Computed values

Calculations on the (100) surface plane of monoclinic calcium molybdenum oxide (Ca3Mo2O7) (Cc) (outermost layer O, subsurface Ca, from the bulk band edges) with HSE yield an E_vac − E_CBM of 1.29 eV.

With HSE, we obtain for the (100) surface plane of orthorhombic Mg2N3P (Cmc21) (outermost layer Mg, subsurface N, from the bulk band edges) an E_vac − E_CBM of -0.77 eV.

With r²SCAN with HSE06 band edges, we obtain for a nickel atom occupying a silver lattice site in monoclinic silver gold oxide (AgAuO2) (P21/c) a zero-phonon transition energy for hole capture by the q = 0 defect of 0.97 eV, a Franck–Condon relaxation energy on hole trapping by the 0 charge state of 0.15 eV, an average phonon energy for hole capture in charge state 0 of 32 meV, a Huang–Rhys factor (lower bound) for hole capture in the 0 charge state of 4.7, a classical hole capture barrier (q = 0) of 1.13 eV and a peak emission energy Eem for hole capture at charge 0 (if radiative) of 0.82 eV.

With HSE, we obtain for the complex formed by a beryllium atom occupying a gallium lattice site and the gallium vacancy in gallium nitride (GaN) (remark: Be_Ga–v_Ga can rearrange into a lower defect) an Eb for Fermi energy at mid-gap (energy cost of separating the pair) of 0.09 eV.

With r²SCAN, we obtain for the (101) surface of Pd2Ag (I4/mmm) (ending in half a plane of Ag over Pd) a shift of the outer Ag atoms toward the vacuum, relative to the slab midplane of -0.04 angstrom.

With r²SCAN with HSE06 band edges, we obtain for a dysprosium interstitial in rhombohedral DyFO (remark: 4f levels left out) an E(0/-1) - E_VBM of 5.83 eV and an E_CBM - E(0/-1) of 0.83 eV.

Calculations on a lead atom occupying a bismuth lattice site in rhombohedral bismuth indium telluride (BiInTe2) (R3m) with r²SCAN+rVV10 with HSE06 band edges (remark: The perfect crystal gains by a distortion that a defect or a carrier set off in another calculation, so it is probably unstable at 0 K, and these numbers are for the undistorted form) yield an E(0/-1) - E_VBM of 0.00 eV and an E_CBM - E(0/-1) of 0.15 eV.

With r²SCAN with HSE06 band edges, we obtain for a nickel atom occupying a magnesium lattice site in tetragonal GeMgN2 (I-42d) a free-to-bound emission linewidth at 300 K (electron capture in charge state +1) of 0.50 eV.

With r²SCAN with HSE06 band edges, we obtain for Ge on B's site in CaSi(BO3)2 (R-3) a zero-phonon transition energy for hole capture by the q = -1 defect of 4.82 eV, a Franck–Condon relaxation energy on hole trapping by the -1 charge state of 1.71 eV, an average phonon energy for hole capture in charge state -1 of 69 meV, a classical hole capture barrier (q = -1) of 1.41 eV, a peak emission energy Eem for hole capture at charge -1 (if radiative) of 3.11 eV and a FWHM at 300 K of the luminescence from hole capture by a centre of charge -1 of 0.87 eV.

With r²SCAN+rVV10, we obtain for the (010) surface plane of monoclinic copper tin antimonide (CuSn2Sb3) (Cc) (outermost layer Sb, subsurface CuSnSb) an E_vac − EF of 4.58 eV.

With r²SCAN with HSE06 band edges, we obtain for a carbon atom occupying a nitrogen lattice site in orthorhombic magnesium molybdenum nitride (Mg3MoN4) (Pmn21) (site 4b at 0.23 0.68 0.6) a free-to-bound emission linewidth at 300 K (electron capture in charge state 0) of 0.48 eV.

With HSE, we obtain for a nitrogen atom occupying a tellurium lattice site in monoclinic barium tin telluride (Ba5SnTe6) (C2/m) (site 4i at 0.26 0 0.74) an E(+3/+2) - E_VBM of 0.47 eV, an E_CBM - E(+3/+2) of 1.83 eV, an E(+2/+1) - E_VBM of 0.49 eV, an E_CBM - E(+2/+1) of 1.81 eV, an E(+1/-1) - E_VBM of 0.70 eV and an E_CBM - E(+1/-1) of 1.60 eV.

Calculations on a strontium interstitial in monoclinic strontium hafnium oxide (Sr2Hf3O8) (C2/m) with HSE (remark: further charges may be stable) yield an E(+2/+1) - E_VBM of 5.30 eV and an E_CBM - E(+2/+1) of 0.65 eV.

With r²SCAN with HSE06 band edges, we obtain for a germanium antisite on the magnesium site in olivine GeMg2O4 (site 4c at 0.22 0.25 0.49) (remark: further charges may be stable) a FWHM at 300 K of the luminescence from hole capture by a centre of charge 0 of 0.74 eV.

With r²SCAN, we obtain for the (001) surface plane of orthorhombic hafnium cobalt germanide (HfCoGe) (Pnma) (outermost layer Co, subsurface Ge) a local magnetic moment of the topmost Co atoms of 1.81 μB.

Calculations on a cadmium antisite on the copper site in tetragonal copper cadmium tin telluride (Cu2CdSnTe4) (I-42m) with r²SCAN+rVV10 with HSE06 band edges yield an E(+1/0) - E_VBM of 0.69 eV and an E_CBM - E(+1/0) of 0.02 eV.

Calculations on the (100) surface plane of tetragonal scandium zirconium zinc nitride (Sc2ZrZnN) (P4/mmm) (outermost layer ScZn, subsurface ScZrN and, on the other side, outermost layer ScZrN, subsurface ScZn) with r²SCAN yield a mean specific surface energy of 1.55 J/m² and an average tensile surface stress (τ11 + τ22)/2 of 1.4 N/m.

With r²SCAN, we obtain for the (10-11) surface plane of rhombohedral Co17Y2 (outermost layer Co, subsurface YCo2 and, on the other side, outermost layer YCo2, subsurface 2 Co) a mean specific surface energy of 2.03 J/m² and an average tensile surface stress (τ11 + τ22)/2 of 1.5 N/m.

Calculations on the cadmium vacancy in rhombohedral Cd4S3Se (R3m) (site 3a at 0 0 0) with r²SCAN+rVV10 with HSE06 band edges (remark: further charges may be stable) yield an unpaired electron count at charge +2 of 0.00, an unpaired electron count at charge -1 of 1 and an unpaired electron count at charge -2 of 0.00.

With r²SCAN with HSE06 band edges, we obtain for a fluorine interstitial in monoclinic B6F2O11Sr3 (P21) a ZPL (e⁻ capture at q = 0) of 6.21 eV, an E_rel (e⁻ capture at q = 0) of 2.73 eV, an emission maximum assuming radiative electron capture by a center of charge 0 of 3.48 eV and a free-to-bound emission linewidth at 300 K (electron capture in charge state 0) of 1.12 eV.

With r²SCAN, we obtain for the (010) surface plane of triclinic MgO7S2 (P-1) (outermost layer half a layer of Mg, subsurface O, from the bulk band edges) an E_vac − E_CBM of 2.49 eV.

With r²SCAN+rVV10, we obtain for the (101) surface plane of tetragonal potassium tin bromide (K2SnBr6) (P4/mnc) (outermost layer Br, subsurface KBr) a calculated electronic band gap of the surface of 1.96 eV.

With r²SCAN, we obtain for the (10-10) surface plane of hexagonal Ba3C3IrN3 (P63/m) (outermost layer N, subsurface Ba, from the bulk band edges) an ionization potential (IP) of 2.01 eV.

With r²SCAN+U, we obtain for the (01-12) surface plane of rhombohedral chromium fluoride (CrF3) (R-3c) (outermost layer half a layer of F, subsurface F and Cr, from the bulk band edges) an E_vac − E_CBM of 5.81 eV.

Calculations on a carbon atom occupying an arsenic lattice site in tetragonal Al2AsSb (P-4m2) (in the growth that favours it most) with r²SCAN+rVV10 with HSE06 band edges yield a defect formation energy at mid-gap of 1.39 eV.

With r²SCAN with HSE06 band edges, we obtain for a selenium interstitial in tetragonal zinc gallium selenide (ZnGa2Se4) (P-42m) (in the growth that favours it most) (remark: further charges may be stable) a defect formation energy at mid-gap of 2.04 eV.

Calculations on the (10-10) surface plane of hexagonal Mn-Fe compound MnFe3 (P63/mmc) (outermost layer MnFe, subsurface 2 Fe) with r²SCAN yield a surface energy of 1.93 J/m².

Calculations on the (10-10) surface of ErPtSn (P-62m) (ending in Er over Pt) with r²SCAN yield a directionally averaged tensile surface stress of 1.4 N/m.

With r²SCAN, we obtain for the (010) surface of BaAl2Si2 (Cmcm) (ending in Ba over 2 Al) a shift of the outer Ba atoms toward the vacuum, relative to the slab midplane of -0.15 angstrom.

Calculations on the (001) surface plane of monoclinic Sb2Te3 (C2/m) (outermost layer 2 Te, subsurface Sb, from the bulk band edges) with HSE yield an ionization potential (IP) of 4.98 eV.

Calculations on the (10-11) surface plane of rhombohedral titanium molybdenum carbide (TiMoC2) (R-3m) (outermost layer half a layer of Ti, subsurface C) with r²SCAN yield a directionally averaged tensile surface stress of -0.6 N/m.

Calculations on the copper vacancy in orthorhombic Cu2HgS4Si (Pmn21) with DD-RSH-CAM yield an E(0/-1) - E_VBM of 0.07 eV and an E_CBM - E(0/-1) of 2.08 eV.